First-principles data

Q: What does VASP (PBEsol with hybrid band edges) give for 375 °C-annealed GaP with a GaAs content of 20% and mercury doping of 10^16.5 cm⁻³ (growth conditions: 725 °C, anion share 0.5, 10^−1.5 bar hydrogen) (remark: in holes, at the solubility limit)?
A: The log₁₀ of the upper limit on doping in cm⁻³ is 16.54.